When triclinic HgO3V(1-10) (No. 2) is calculated with r²SCAN+rVV10, the surface energy per unit area is 0.55 J/m2.